DFT results

| Formula | Symmetry | Functional | Remark | Result | experiment |
|---|---|---|---|---|---|
| CaLaYAg | P4mm | HSE06 | doubtful: it includes the strain energy of another functional's geometry | ΔH_f -0.09 eV per atom | - |
| Ca2In4SO7 | R3m | r²SCAN+D3(BJ)-ATM | - | one-third of the trace of the high-frequency dielectric tensor 4.115; mean long-wavelength refractive index 2.029 | - |
| zinc metasilicate ilmenite | - | PBEsol | - | ΔH_f -2.25 eV per atom | ZnSiO3 (phase not stated): formation enthalpy = -1260 kJ/mol (298 K) |
| Sc3Zr | Pmm2 | PBEsol | - | average DOS within approximately ±0.2 eV of the Fermi level 1.697 states/eV per atom; mean Fermi velocity ⟨v_F⟩ 1.806 10⁵ m/s; shear modulus (VRH average) 36.78 GPa; aggregate Young's modulus Y (VRH) 93.39 GPa; directionally averaged bare plasma frequency 3.130 eV; mean ρ_0 × λ over crystal directions 12.30 10⁻¹⁶ Ω m² | - |